DFT results

| compound | space group | functional | volume per atom [Å^3/atom] |
|---|---|---|---|
| RuAl5Cu2 | P-6m2 | DFT (PBEsol) | 14.3 |